Computed values

PBEsol on r2SCAN+rVV10 geometries run on free-standing (011) slab of polar orthorhombic (Pca21) Hf0.5Zr0.5O2 with 8 cation layers, polar axis c, Hf and Zr in alternate planes, with 1 × (NH2⁻ added on the positive face and H⁺ added on the negative face) per 37 Å² cell (remark: not checked against measurements) finished: surface formation energy (mean of both faces, relative to the crystal and free NH3 at 0 K) = 1.22 J m-2, E − E_ref (ref.: bulk monoclinic P21/c with isolated NH3 at 0 K) = 412.2 meV per cation, energy of the uncleaved crystal above the bulk monoclinic phase (space group P21/c) = 55.2 meV per cation
r2SCAN+rVV10 run on free-standing (010) slab of polar orthorhombic (Pca21) ZrO2 with 6 cation layers, polar axis c, with 2 × (O replaced by 2 F) on each face per 27 Å² cell (remark: not checked against measurements; it may have no barrier to the lower form; only metastable) finished: surface formation energy (mean of both faces, relative to the crystal and free HF and H2O at 0 K) = -1.00 J m-2, E_form referenced to monoclinic P21/c bulk and free molecular HF and H2O at 0 K = -244.7 meV per cation, oxygen-to-fluorine substitution energy of the bare film per O replaced by 2 F (reactant HF, byproduct H2O, negative if favorable) = -2.590 eV, ΔE above the lowest-energy configuration found for the same film = 86 meV per cation, abs. face-to-face vacuum-level offset = 1.82 eV, Δ(E_vac − E_VBM) relative to the bare film (bulk VBM, mean of the two faces) = 1.19 eV
HSE06 on r2SCAN+rVV10 geometries run on substrate-free HfO2 film 6 cation layers thick, cut parallel to the (100) plane of the antipolar Pbca crystal, indexed on a 10.0 × 5.2 × 5.0 Å cell, with 2 × (O added as a peroxide) on each face per 26 Å² cell (remark: not checked against measurements) finished: surface formation energy (mean of both faces, relative to the crystal and free O2 at 0 K) = 2.32 J m-2, E − E_ref (ref.: bulk monoclinic P21/c with isolated O2 at 0 K) = 692.0 meV per cation, energy of the uncleaved crystal above the bulk monoclinic phase (space group P21/c) = 57.8 meV per cation, oxygen adsorption energy E_ads per adatom in the peroxo configuration, with respect to the clean film and O2 (exothermic if negative) = 0.302 eV, abs. face-to-face vacuum-level offset = 1.47 eV, Δ(E_vac − E_VBM) relative to the bare film (bulk VBM, mean of the two faces) = 1.17 eV